Simulation summary

r²SCAN gives GaN (gallium nitride) (No. 136) a computed minimum direct band gap of 2.310 eV. In the lab, GaN (P63mc) shows a band gap of 3.39 eV (300 K).

optB88-vdW predicts that BaCaLa2Ir (No. 123) has a lowest optical phonon frequency at Γ (imaginary shown as negative) of 42.56 cm-1.

SevenNet-0 (machine-learned potential) gives Ti3N (No. 167) a C44 of 43.73 GPa, an isotropic Poisson ratio (VRH) of 0.347, an aggregate compressional wave velocity VP of 6.491 km/s, a polycrystalline transverse sound velocity of 3.143 km/s and a ΘD (elastic) of 437.9 K.

r²SCAN predicts that K3Bi3TeS2Se3 (No. 8) has a mean high-frequency relative permittivity of 8.087 and a n_avg (long-wavelength limit, mean over directions) of 2.844.